Simulation summary

Calculations on GaBAsP in R3m with rev-vdW-DF2 (remark: without LO-TO splitting) yield a top zone-centre optical mode of 698 cm^-1.

With PBE, we obtain for BaHgTe₂ in R3̄m (remark: without LO-TO splitting) a top zone-centre optical mode of 104 cm^-1.